[HSE06@PBE] GaInO₄Zn in Imma: calculated lowest direct band-gap energy E_dir = 2.981 eV [measured: GaInO4Zn (R-3m): band gap 3.5 eV (single crystal)]